[hybrid DFT (HSE06)] hafnium oxide HfO2 (Pca21, #29), tungsten incorporated on the hafnium sublattice (W_Hf), charge 0, spin 1, about C1 symmetry, nucleus: Hf with 7 O at 2.03 to 2.27 Å, 3.39 Å from the atom with the most spin (remark: hardly checked against measurements for such a metal; the electron may be partly the host's own; the isotropic part lacks core polarization): principal ¹⁷⁷Hf hyperfine value (smallest in size) = 6.01 MHz, principal ¹⁷⁷Hf hyperfine value (middle in size) = 6.34 MHz, principal ¹⁷⁷Hf hyperfine value (largest in size) = 6.97 MHz